DFT results

Calculations on tetragonal Hf₃Nb₂Sb₃ (P4/nmm, No. 129) with r2SCAN yield a formation energy of -0.48 eV/atom.
With r2SCAN+D4, we obtain for trigonal CuPtTe (P3̄m1, No. 164) a formation energy of -0.19 eV/atom.
Calculations on triclinic BaFe(SO₄)₂ (P1̄, No. 2) with r2SCAN+U yield a formation energy of -2.08 eV/atom.
Calculations on trigonal RbTb₂AsTe₂ (P3̄m1, No. 164) with r2SCAN+rVV10 yield a formation energy of -1.68 eV/atom.
Calculations on cubic ScCuSn (F4̄3m, No. 216) with r2SCAN yield a formation energy of -0.61 eV/atom.
Calculations on orthorhombic Ba₃TaF₁₁ (Fmmm, No. 69) with r2SCAN+rVV10 yield a formation energy of -4.02 eV/atom.
With r2SCAN+U, we obtain for Ca2Cu6Pt7AuO24 (P-1) a formation energy of -0.97 eV/atom.
With r2SCAN, we obtain for monoclinic LiMgCdGaO₄ (Pc, No. 7) a formation energy of -2.11 eV/atom.
Calculations on IrPd12Pt3Sb16 (P-3m1) with r2SCAN yield a formation energy of -0.41 eV/atom.
With r2SCAN, we obtain for orthorhombic Ni₈PdPt₃Ir₄O₃₂ (Pmm2, No. 25) a formation energy of -0.82 eV/atom.
Calculations on Ti2Nb2C3As (P63/mmc) with PBEsol yield a formation energy of -0.79 eV/atom.
Calculations on trigonal Li₃Ag₁₄IBr₁₈ (P31m, No. 157) with r2SCAN+D4 yield a formation energy of -0.55 eV/atom.
With r2SCAN+rVV10, we obtain for tetragonal ordered BeTe₀.₇₅Se₀.₂₅ (I4̄2m, No. 121) a formation energy of -0.56 eV/atom.
With HSE06+D3, we obtain for orthorhombic Cu₃BSe₃ (Pnma, No. 62) a formation energy of -0.11 eV/atom.
Calculations on tetragonal Y₃C₄ (P4/mnc, No. 128) with r2SCAN yield a formation energy of -0.47 eV/atom.
With r2SCAN+rVV10, we obtain for triclinic ordered PbMg₀.₅Zn₃.₅SnO₄ (P1, No. 1) a formation energy of -1.32 eV/atom.